DFT results

[DFT-LDA] Chevrel-phase Mo₃S₄, C_S (4-fold site), sublattice concentration 1/16 (remark: doubtful: it includes the strain energy of another functional's geometry): substitutional energy = 3.71 eV
[optB88-vdW] PtAg5 (space group P-6m2), Au substituting for Ag (site 2 of 3), 1 in 20 (remark: doubtful: it includes the strain energy of another functional's geometry): substitutional energy = -0.18 eV
[GGA-PBEsol] Nb3S4 (space group P63/m), K substituting for Nb, 1 in 12: substitutional energy = 2.85 eV
[PET-OMat-S (machine-learned potential)] 2H-molybdenum(IV) telluride (space group P6₃/mmc, #194), As_Mo, sublattice concentration 1/8 (remark: doubtful: it includes the strain energy of another functional's geometry): substitutional energy = 2.66 eV
[GGA-PBEsol] Y₄RuCu₂Zn (space group R3̄m, #166), Cd_Cu, sublattice concentration 1/8: substitutional energy = -0.20 eV
[SevenNet-l3i5 (machine-learned potential)] Ti3Pd5 (space group P4/mmm), Mn substituting for Ti (next to 9 Pd and 5 Ti), 1 in 12: substitutional energy = 0.89 eV
[vdW-DF-cx] Sr₂MgAu₄Ge₃ (space group C222, #21), Sn_Ge (4-fold site), sublattice concentration 1/9 (remark: doubtful: it includes the strain energy of another functional's geometry): substitutional energy = -0.23 eV
[r2SCAN+SOC] V₄Rh₄Co (space group I4/mmm, #139), Cu_Rh, sublattice concentration 1/12 (remark: doubtful: it includes the strain energy of another functional's geometry): substitutional energy = 1.03 eV
[HSE06 hybrid DFT] Ti₄Co₇Ge₆ (space group Im3̄m, #229), Li_Ti, sublattice concentration 1/8: substitutional energy = 0.68 eV
[r2SCAN meta-GGA] Sr₂Bi₂O₅ (space group Pnma, #62), Cd_Bi (site 2 of 2), sublattice concentration 1/8: substitutional energy = 2.44 eV
[GGA-PBEsol] Cs₃TeO₃F₃ (space group R3, #146), S_F, sublattice concentration 1/9: substitutional energy = 4.62 eV
[DFT-LDA] Bi₃S₄ (space group R3̄m, #166), Se_S (3-fold site), sublattice concentration 1/16: substitutional energy = 0.05 eV
[r2SCAN meta-GGA] MgPb₄S₂Se₃ (space group Cm, #8), Sb_Pb (site 4 of 4), sublattice concentration 1/12: substitutional energy = 1.82 eV
[r2SCAN+rVV10] Cs₂PbO₂ (space group P1̄, #2), K_Cs (site 3 of 4), sublattice concentration 1/16: substitutional energy = 0.16 eV
[PBEsol+D3(BJ)] Li₂B₂S₅ (space group Cmcm, #63), Si_B, sublattice concentration 1/8 (remark: doubtful: it includes the strain energy of another functional's geometry): substitutional energy = 0.38 eV
[GGA-PBEsol] Pd₂AgTe₄ (space group Fd3̄m, #227), Bi_Ag, sublattice concentration 1/8 (remark: doubtful): substitutional energy = 0.45 eV
[GGA-PBEsol] Sr₂LaCu₉ (space group C2/m, #12), Li_Cu (site 3 of 3), sublattice concentration 1/27: substitutional energy = 0.20 eV
[GGA-PBEsol] Sr₂LaInTe₄ (space group P2/m, #10), Se_Te (next to 2 In, 1 La and 3 Sr), sublattice concentration 1/16: substitutional energy = -0.49 eV
[MACE-MPA-0 (machine-learned potential)] Co₂AlSi₂ (space group P3̄m1, #164), Ge_Al, sublattice concentration 1/9: substitutional energy = 1.01 eV
[HSE06 hybrid DFT] IrRh3 (space group I4/mmm), Mn substituting for Rh (site 1 of 2), 1 in 24 (remark: doubtful: it includes the strain energy of another functional's geometry): substitutional energy = -0.99 eV
[MACE-MPA-0 (machine-learned potential)] HgZnTe₂ (space group P6₃mc, #186), Ga_Zn, sublattice concentration 1/8: substitutional energy = 0.62 eV
[HSE06 hybrid DFT] Pd2Si (space group P31m), Na substituting for Si (site 2 of 2), 1 in 9: substitutional energy = 1.98 eV
[GGA-PBEsol] Y6Zn5Sn (space group C2/m), Ni substituting for Zn (site 2 of 3), 1 in 10: substitutional energy = 0.12 eV
[HSE06 hybrid DFT] RaSrHfSnO6 (space group F-43m), La substituting for Ra, 1 in 4 (remark: doubtful: it includes the strain energy of another functional's geometry): substitutional energy = 1.20 eV